Calculated properties

| formula | space group | theory | enthalpy of formation [eV per atom] |
|---|---|---|---|
| BaSr3F8 | Pm-3m | r²SCAN | -4.21 |
| PbCeBr6 | R-3 | r2SCAN+rVV10 | -1.47 |
| RbTc3Br10 | C2/m | r2SCAN+rVV10 | -0.74 |
| Sr2Pt3In5 | Cmc2_1 | r²SCAN | -0.75 |
| NbCoNiRu | Pmmm | r²SCAN | -0.19 |
| UCo5 | R-3m | r²SCAN | -0.02 |
| LiSb4F13 | I-4 | r²SCAN | -2.53 |
| HfVMn4 | R3m | r²SCAN | -0.04 |
| Sr3S2Cl2 | C2/m | r2SCAN+rVV10 | -2.58 |
| Ba3NpP2N6 | P-3m1 | r²SCAN | -1.14 |
| Tl3MoF7 | Cm | r2SCAN+U | -2.35 |
| Ni21B6Sb2 | Fm-3m | r²SCAN | -0.24 |
| K3Pu2O5F2 | I4/mmm | r²SCAN | -2.94 |
| Na3Ba2SrBiSb2 | Amm2 | r2SCAN+rVV10 | -1.02 |
| Rh3AuGa2 | P4/mmm | r²SCAN | -0.48 |
| KNpSnBr6 | P-31c | r2SCAN+U | -1.59 |
| PdCu6Ag | P4/mmm | r²SCAN | -0.01 |
| Gd2PuO6 | Immm | r2SCAN+U | -3.33 |
| Sr9In4 | I4/m | r²SCAN | -0.39 |
| Cu2Ga2Se7Cl8 | C2/c | r2SCAN+rVV10 | -0.75 |
| La2Sn3 | P4/mbm | r²SCAN | -0.79 |
| B2 NiBe | - | r²SCAN | -0.46 |
| PrRh4B4 | P4_2/nmc | r²SCAN | -0.58 |
| TlRe2O2F6 | C2/m | r²SCAN | -2.11 |
| Mg3Au2Ga2 | Cmmm | r²SCAN | -0.33 |
| VFeGaC | P-3m1 | r²SCAN | -0.23 |
| RbAgSeCl6 | P312 | r2SCAN+rVV10 | -0.92 |
| BiCrBO5 | C2/c | r2SCAN+U | -1.99 |
| Sr5B4TeO14 | P4/mnc | r²SCAN | -2.77 |
| Y3RhIn3Ge2 | P-62m | r²SCAN | -0.84 |
| HfZr4Zn3 | P4/mmm | r²SCAN | -0.22 |
| Y2Te3 | C2/c | r2SCAN+rVV10 | -1.65 |